DFT results

[LDA] InAlGa2O6 in R3 (remark: doubtful: it includes the strain energy of another functional's geometry): mixing energy relative to InGa3O6 and InAl3O6 in the R3 structure = 4.878 meV/atom